According to PBEsol, a (100)-oriented surface of SrNi$_{2}$ZnF$_{8}$ (space group Cmmm, No. 65) (thickness t = 10.2 Å) has a net spin moment of 0.33 μB/atom.

At the HSE06 level, the (100) surface of SrLaNiO4 (space group I4mm) (5.7 Å film) shows a net spin moment of 0.14 μB/atom.

At the PBEsol level, Nb$_{3}$MoIr$_{6}$Co$_{6}$ (space group Imm2, No. 44) shows a net spin moment of 0.05 μB/atom.

At the LDA+U level, a (010)-oriented surface of TiVO$_{4}$ (space group Imm2, No. 44) (thickness t = 3.8 Å) (remark: doubtful) shows a net spin moment of 0.17 μB/atom.

At the HSE06 level, EuCoO3 (space group Pnma) shows a net spin moment of 1.20 μB/atom.

According to r2SCAN, a (10-11) film of SrZn2 (about 14 Å thick, with Eu for the outermost Sr) has a net spin moment of 1.02 μB/atom.

At the AM05 level, a (010) slab of Cs$_{4}$RuO$_{4}$ (~13 Å thick, indexed on the ordered crystal's axes) shows a net spin moment of 0.22 μB/atom.

According to HSE12s, Co$_{2}$Pt$_{3}$ (space group I4/mmm, No. 139) has a net spin moment of 1.10 μB/atom.

According to PBEsol, the (001) surface of Fe2Pd5 (space group C2/c) (7.0 Å film) has a net spin moment of 1.15 μB/atom.

At the HSEsol level, Pt2Ni3 (space group I4/mmm) shows a net spin moment of 0.66 μB/atom.

According to HISS, Mn3Fe3Ni4 (space group P4/mmm) has a net spin moment of 2.27 μB/atom.

At the r2SCAN level, KMoPO5Cl (space group P4/nmm) shows a net spin moment of 0.11 μB/atom.